Calculations on the (010) surface of Cu2MgSiS4 (space group Pmn21) with r2SCAN+U yield a surface energy of 0.3 J/m².
Calculations on Zn3BeTe4 (space group I-42m) (temperature: 300, grain: 20) with r2SCAN+rVV10 yield a κL,c(300 K) from DFT (r2SCAN) + phonon BTE of 15.14 W m⁻¹ K⁻¹.
With r2SCAN+D4, we obtain for Tm4S3 (space group R-3m, No. 166) a median-to-maximum ratio of the plasma frequencies along the three principal axes of 1, a total solar absorptance of a smooth, flat surface of 34 % and a reflectance contrast between polarisations at 1064 nm of 11 points.
With DD-RSH-CAM, we obtain for MgAlON (space group Pca2_1, No. 29) a theoretical difference between the lowest direct and fundamental band gaps (E_dir − Eg) in DD-RSH-CAM of 0.00 eV.